DFT results

Calculations on orthorhombic LiCoGeO₄ (No. 74) with r2SCAN+U yield a ⟨V_Bader⟩(Li) of 3.0 Å^3, a ⟨V_Bader⟩(Co) of 7.3 Å^3, a ⟨V_Bader⟩(Ge) of 6.2 Å^3 and a ⟨V_Bader⟩(O) of 12.2 Å^3.
With r²SCAN, we obtain for hexagonal ScZrCu₄Ga₂ (No. 187) a ⟨V_Bader⟩(Sc) of 11.2 Å^3, a ⟨V_Bader⟩(Zr) of 14.0 Å^3, a ⟨V_Bader⟩(Cu) of 15.5 Å^3 and a ⟨V_Bader⟩(Ga) of 16.8 Å^3.
With r²SCAN, we obtain for SrCu2GaSi (Imm2) a ⟨V_Bader⟩(Sr) of 17.6 Å^3, a ⟨V_Bader⟩(Cu) of 17.0 Å^3, a ⟨V_Bader⟩(Ga) of 17.8 Å^3 and a ⟨V_Bader⟩(Si) of 20.9 Å^3.
Calculations on orthorhombic Co₃OF₅ (No. 38) with r2SCAN+U yield a ⟨V_Bader⟩(Co) of 8.8 Å^3, a ⟨V_Bader⟩(O) of 12.9 Å^3 and a ⟨V_Bader⟩(F) of 12.4 Å^3.
Calculations on tetragonal perovskite strontium hafnate with r²SCAN yield a ⟨V_Bader⟩(Sr) of 16.5 Å^3, a ⟨V_Bader⟩(Hf) of 9.7 Å^3 and a ⟨V_Bader⟩(O) of 14.0 Å^3.
Calculations on orthorhombic Ti₂VSn (No. 40) with r²SCAN yield a ⟨V_Bader⟩(Ti) of 13.3 Å^3, a ⟨V_Bader⟩(V) of 16.0 Å^3 and a ⟨V_Bader⟩(Sn) of 26.8 Å^3.
Calculations on monoclinic Ti₂TaNb₈ (No. 12) with r²SCAN yield a ⟨V_Bader⟩(Ti) of 12.3 Å^3, a ⟨V_Bader⟩(Ta) of 19.8 Å^3 and a ⟨V_Bader⟩(Nb) of 19.0 Å^3.
Calculations on tetragonal Sc₄Co₃Ga₁₆ (No. 123) with r²SCAN yield a ⟨V_Bader⟩(Sc) of 11.4 Å^3, a ⟨V_Bader⟩(Co) of 13.9 Å^3 and a ⟨V_Bader⟩(Ga) of 17.4 Å^3.
Calculations on cubic CuMn₄S₈ (No. 216) with r²SCAN yield a ⟨V_Bader⟩(Cu) of 13.4 Å^3, a ⟨V_Bader⟩(Mn) of 9.3 Å^3 and a ⟨V_Bader⟩(S) of 22.8 Å^3.
Calculations on orthorhombic LaIrPtIn₅ (No. 44) with r²SCAN yield a ⟨V_Bader⟩(La) of 24.3 Å^3, a ⟨V_Bader⟩(Ir) of 25.5 Å^3, a ⟨V_Bader⟩(Pt) of 26.3 Å^3 and a ⟨V_Bader⟩(In) of 21.3 Å^3.
Calculations on tetragonal MgAg₅Ga (No. 123) with r²SCAN yield a ⟨V_Bader⟩(Mg) of 6.4 Å^3, a ⟨V_Bader⟩(Ag) of 21.2 Å^3 and a ⟨V_Bader⟩(Ga) of 14.6 Å^3.
Calculations on cubic Fr₂YCuBr₆ (No. 225) with r2SCAN+rVV10 yield a ⟨V_Bader⟩(Fr) of 41.1 Å^3, a ⟨V_Bader⟩(Y) of 14.7 Å^3, a ⟨V_Bader⟩(Cu) of 13.3 Å^3 and a ⟨V_Bader⟩(Br) of 36.0 Å^3.
Calculations on monoclinic Ta₂V₄Au₃C₃ (No. 15) with r²SCAN yield a ⟨V_Bader⟩(Ta) of 12.7 Å^3, a ⟨V_Bader⟩(V) of 9.1 Å^3, a ⟨V_Bader⟩(Au) of 21.1 Å^3 and a ⟨V_Bader⟩(C) of 10.9 Å^3.
Calculations on monoclinic NbVSb₄ (No. 8) with r²SCAN yield a ⟨V_Bader⟩(Nb) of 15.9 Å^3, a ⟨V_Bader⟩(V) of 11.9 Å^3 and a ⟨V_Bader⟩(Sb) of 25.9 Å^3.
With r²SCAN, we obtain for hexagonal Zn₃Ga₃Al (No. 176) a ⟨V_Bader⟩(Zn) of 15.3 Å^3, a ⟨V_Bader⟩(Ga) of 17.8 Å^3 and a ⟨V_Bader⟩(Al) of 13.7 Å^3.
With r²SCAN, we obtain for tetragonal Ca₄LaS₅ (No. 139) a ⟨V_Bader⟩(Ca) of 13.5 Å^3, a ⟨V_Bader⟩(La) of 21.9 Å^3 and a ⟨V_Bader⟩(S) of 32.2 Å^3.
With r²SCAN, we obtain for orthorhombic cobalt diphosphide (No. 58) a ⟨V_Bader⟩(Co) of 9.8 Å^3 and a ⟨V_Bader⟩(P) of 14.5 Å^3.
With r²SCAN, we obtain for cubic CrRhZnGa (No. 216) a ⟨V_Bader⟩(Cr) of 11.4 Å^3, a ⟨V_Bader⟩(Rh) of 18.2 Å^3, a ⟨V_Bader⟩(Zn) of 11.9 Å^3 and a ⟨V_Bader⟩(Ga) of 13.3 Å^3.
With r²SCAN, we obtain for monoclinic YAg₂ScSe₄ (No. 10) a ⟨V_Bader⟩(Ag) of 19.7 Å^3, a ⟨V_Bader⟩(Y) of 14.9 Å^3, a ⟨V_Bader⟩(Sc) of 11.2 Å^3 and a ⟨V_Bader⟩(Se) of 29.9 Å^3.
With r²SCAN, we obtain for Ca2MgAu2Al3 (Cm) a ⟨V_Bader⟩(Ca) of 14.4 Å^3, a ⟨V_Bader⟩(Mg) of 8.6 Å^3, a ⟨V_Bader⟩(Au) of 38.6 Å^3 and a ⟨V_Bader⟩(Al) of 17.9 Å^3.
With r2SCAN+rVV10, we obtain for hexagonal Nb₃TeI₇ (No. 186) a ⟨V_Bader⟩(Nb) of 15.8 Å^3, a ⟨V_Bader⟩(Te) of 34.6 Å^3 and a ⟨V_Bader⟩(I) of 39.0 Å^3.
With r2SCAN+rVV10, we obtain for Cs2CuICl6 (I4/mmm) a ⟨V_Bader⟩(Cs) of 40.4 Å^3, a ⟨V_Bader⟩(Cu) of 10.3 Å^3, a ⟨V_Bader⟩(I) of 31.5 Å^3 and a ⟨V_Bader⟩(Cl) of 31.0 Å^3.
With r²SCAN, we obtain for monoclinic SrPdAu₁₁ (No. 12) a ⟨V_Bader⟩(Sr) of 18.0 Å^3, a ⟨V_Bader⟩(Pd) of 15.9 Å^3 and a ⟨V_Bader⟩(Au) of 19.6 Å^3.
Calculations on RbAgCeBr5 (C2/c) with r2SCAN+U yield a ⟨V_Bader⟩(Rb) of 31.2 Å^3, a ⟨V_Bader⟩(Ag) of 25.2 Å^3, a ⟨V_Bader⟩(Ce) of 21.2 Å^3 and a ⟨V_Bader⟩(Br) of 43.3 Å^3.
With r²SCAN, we obtain for orthorhombic CaMgAuGa (No. 36) a ⟨V_Bader⟩(Ca) of 14.7 Å^3, a ⟨V_Bader⟩(Mg) of 8.4 Å^3, a ⟨V_Bader⟩(Au) of 35.0 Å^3 and a ⟨V_Bader⟩(Ga) of 27.4 Å^3.
With r²SCAN, we obtain for tetragonal Pd₃Pt₄Sb (No. 139) a ⟨V_Bader⟩(Pd) of 14.4 Å^3, a ⟨V_Bader⟩(Pt) of 16.9 Å^3 and a ⟨V_Bader⟩(Sb) of 14.9 Å^3.
Calculations on Na2BaU2O7 (I4/mmm) with r2SCAN+U yield a ⟨V_Bader⟩(Na) of 8.9 Å^3, a ⟨V_Bader⟩(Ba) of 23.2 Å^3, a ⟨V_Bader⟩(U) of 15.8 Å^3 and a ⟨V_Bader⟩(O) of 16.9 Å^3.
With r²SCAN, we obtain for monoclinic La₈Zn₂Al (No. 12) a ⟨V_Bader⟩(La) of 31.2 Å^3, a ⟨V_Bader⟩(Zn) of 29.9 Å^3 and a ⟨V_Bader⟩(Al) of 38.4 Å^3.
With r²SCAN, we obtain for LaPdAg2 (Cmcm) a ⟨V_Bader⟩(La) of 22.1 Å^3, a ⟨V_Bader⟩(Pd) of 20.7 Å^3 and a ⟨V_Bader⟩(Ag) of 21.8 Å^3.
Calculations on cubic ordered Nb₃Ga₀.₅Al₀.₅ (No. 200) with r²SCAN yield a ⟨V_Bader⟩(Nb) of 17.6 Å^3, a ⟨V_Bader⟩(Ga) of 18.1 Å^3 and a ⟨V_Bader⟩(Al) of 14.6 Å^3.
With r2SCAN+rVV10, we obtain for tetragonal Sr₆P₃O₂ (No. 139) a ⟨V_Bader⟩(Sr) of 19.5 Å^3, a ⟨V_Bader⟩(P) of 43.7 Å^3 and a ⟨V_Bader⟩(O) of 17.4 Å^3.
With r²SCAN, we obtain for orthorhombic Sr₄AlGe₃ (No. 25) a ⟨V_Bader⟩(Sr) of 22.1 Å^3, a ⟨V_Bader⟩(Al) of 33.6 Å^3 and a ⟨V_Bader⟩(Ge) of 38.9 Å^3.